Computed values

Calculations on inward diffusion of O at the ferromagnetic Co(0001) surface (the most weakly bound atom of an adsorbed layer of 4.2 O atoms/nm² (2 per cell), with the others left on the surface, from its most stable site up to 2.15 Å deep to that 2.15 to 4.3 Å deep) with BEEF-vdW on rescaled rev-vdW-DF2 geometries (remark: not checked against measurements; a lower route may have been missed) yield a ZPE-uncorrected overall barrier of 1.46 eV.